Simulation summary

## dissociation step O<sub>2</sub>(a) → 2 O(a) over Ir(211) with an adlayer of 1.8 CH<sub>2</sub>CHCH<sub>2</sub> per nm², A = 1.09 nm²
r2SCAN+rVV10//rev-vdW-DF2 results
remark: the same calculation in rev-vdW-DF2 missed its lab check on clean surfaces' barriers; no saddle was found on the path; the clean surface's value is doubtful
highest energy along the proposed pathway minus the clean-surface value, both relative to the gas phase: -0.05 eV